DFT results

With HSE06 on r2SCAN geometries, we obtain for an O atom (bonded to 1 In and 2 Ga; 3.01 Å from the defect) at an O vacancy holding two H (charge +2; as one H on metal and a hydroxyl; the missing O was bonded to 3 In and 1 Zn; nearest metals In at 1.8 Å, Zn at 2.0 Å, In at 2.4 Å, In at 2.6 Å and Ga at 3.5 Å) in amorphous InGaZnO$_{4}$ (a-InGaZnO$_{4}$) (remark: such values missed their lab check; a learned potential made the glass; includes a lasting rearrangement of the glass) a ¹⁷O QCC (C_Q) of 5.76 MHz.
Calculations on gaseous MoMeF (name: fluoro(methyl)molybdenum) with ωB97M-V//ωB97X-D3(BJ) (remark: a ground state's spin is unsure) yield an energy of the optimised anion relative to the vertically formed anion of -0.18 eV.
Calculations on an R-type InSe bilayer shifted halfway from AbbA BccB to AbbA CaaC stacking (ε$_{biaxial}$ = -4%, registry given bottom first, anions in caps) with optB86b-vdW (remark: not checked against measurements; sensitive to the choice of valence shells) yield an energy difference ΔE from the AbbA BccB stacking order of 15.32 meV per unit cell and an interlayer spacing d (between the facing atomic planes) of 3.205 angstrom.
Calculations on the gas-phase reaction In(NMe2)(OiPr)2 → In(OiPr)2 + NMe2 with a collision-limit estimate on ωB97M(2)//PBE0-D3(BJ) (remark: not checked against measurements) yield a log10 of an upper bound on the high-pressure rate constant in s⁻¹ at 200 °C of -6.5, a log10 of an upper bound on the high-pressure rate constant in s⁻¹ at 300 °C of -2.0 and a log10 of an upper bound on the high-pressure rate constant in s⁻¹ at 400 °C of 1.2.
Calculations on Al on C's site in 3C-SiC (F-43m) with HSE06 hybrid DFT (remark: a further charge may be stable; a charge may not be stable; not checked against measurements) yield a most positive stable charge of 5 e.
With optB88-vdW//r2SCAN+rVV10, we obtain for the reaction Ru(tmm)(CO)3 → Ru(tmm)(CO)2* + CO (Ru(tmm)(CO)3 = tricarbonyl(trimethylenemethane)ruthenium) at a full inhibitor layer of 1,3-dimethylimidazol-2-ylidene (bound by IMe + H* → C5H9N2*; 0.7 per nm²) on methylated a-SiO$_{2}$ (SiOCH model) with 2.8 Si-CH$_{3}$ and 1.4 OH per nm² (1.45 nm² surface unit cell) (remark: not checked against measurements; an unconfirmed saddle; one patch of a glass that a learned potential made; the slab may have a lower form) a ΔE$_{TS}$ (vs. separated reactants) of 0.88 eV, an activation energy E$_{a}$ referenced to the adsorbed state of 1.58 eV and an increase in TS energy caused by the inhibitor, relative to the uninhibited surface, each at its best site of -0.06 eV.
Calculations on an interstitial cadmium atom in Si (silicon) (charge +1, spin 1/2, about Td symmetry, nucleus: Si with 4 Si at 2.34 to 2.35 Å, 4.88 Å from the atom with the most spin, mean of 4 alike) with HSE06 hybrid DFT (remark: this charge is never the stable one; probably depends on the cell's size) yield a ∫(ρ↑ − ρ↓) dV over the atom's Voronoi cell of 0.042 electrons, a PAW-sphere s spin population of the atom of 0.008 electrons and an atomic p spin population ρ$_{p}$ (PAW sphere) of 0.014 electrons.
Calculations on one impact of a neutral 50 eV Ar atom on clean m-HfO$_{2}$($\bar{1}$11) (incident along the normal, aimed at a point 0.1 Å from the middle of the widest gap between the top atoms, on a line that passes 0.30 Å from O 2.0 Å below the top and 1.78 Å from Hf 1.5 Å below the top, slab at 0 K, depths below the host's highest atom, negative above it) with r2SCAN molecular dynamics (remark: one trajectory, not a mean) yield a rise in potential energy 24.8 fs into the simulation of 22.00 eV, a rise in potential energy 29.8 fs into the simulation of 31.47 eV, a rise in potential energy 72.3 fs into the simulation of 26.16 eV, a rise in potential energy 146.2 fs into the simulation of 30.37 eV, a rise in potential energy 188.6 fs into the simulation of 26.63 eV and a rise in potential energy 272.8 fs into the simulation of 24.15 eV.
Calculations on gaseous BCl(AsH3) (name: (arsine)chloroboron) with ωB97M-V without VV10//ωB97X-D3(BJ) yield a permanent electric dipole moment of 1.20 D.
Calculations on a fluorine dopant on an oxygen site in monoclinic zirconium oxide (charge 0, spin 1/2, on the O site with 3 Zr at a mean 2.09 Å, about C1 symmetry, nucleus: Zr with 7 O at 2.06 to 2.25 Å, 3.41 Å from the atom with the most spin) with HSE06 hybrid DFT (remark: not checked against measurements) yield a ⁹¹Zr quadrupole coupling constant C$_{Q}$ of -26.0 MHz and a quadrupolar asymmetry parameter η$_{Q}$ of 0.66.
With r2SCAN+rVV10//rev-vdW-DF2, we obtain for C2* → 2 C* on the Si-terminated NbSi$_{2}$(10$\bar{1}$2) surface (remark: the same calculation in rev-vdW-DF2 missed its lab check; the saddle has no imaginary mode on a rigid slab) an E$_{a}$ from the adsorbed reactant of 1.54 eV.
With RPBE//r2SCAN+rVV10, we obtain for the etch step *IrF3 + *F → IrF4(g) (the Ir is an adatom, and takes F from the terrace) on Ir(111) with a terrace F coverage of 3.9 nm⁻² (surface unit cell of 1.02 nm²) (remark: not checked against measurements; the open-shell product is less sure) a reaction energy with the separated products as the final state of 1.35 eV, a desorption energy of the volatile product of 0.73 eV and a desorption energy of the gas-phase product from its most stable adsorbed configuration found of 0.83 eV.